DFT results

monoclinic MgZr$_2$ (#12)
functional: PBEsol
volume: 23 Å³/atom

orthorhombic Hf$_6$CdAg$_5$ (#35)
functional: r2SCAN+rVV10
volume: 19 Å³/atom

cubic SrCd$_3$O$_4$ (#221)
functional: LDA
volume: 13 Å³/atom

trigonal SrMg$_2$S$_3$ (#164)
functional: OFR2
volume: 20 Å³/atom

Hg₄SSeTe₂ (I4̄2m, No. 121)
functional: r2SCAN
volume: 32 Å³/atom

CaTlSCl (R3m)
functional: LDA
volume: 26 Å³/atom

orthorhombic NbCu$_2$ (#71)
functional: PET-MAD-S 1.6 (machine-learned potential)
remark: doubtful: it relaxed to a cell whose proportions differ from the given one's by over 8%
volume: 14 Å³/atom

orthorhombic InGaP$_2$ (#65), at 1.5 GPa
functional: N12
volume: 23 Å³/atom

Li6PO5Cl (F-43m)
functional: HSE06
volume: 11 Å³/atom

HfTiZnIn (P4mm)
functional: LDA
volume: 17 Å³/atom

tetragonal MgPbSSe (#123)
functional: r2SCAN
volume: 24 Å³/atom

KNaAu2Te2 (Amm2)
functional: MACE-MPA-0+D3(BJ) (machine-learned potential)
remark: doubtful: it relaxed to a cell whose proportions differ from the given one's by over 8%
volume: 31 Å³/atom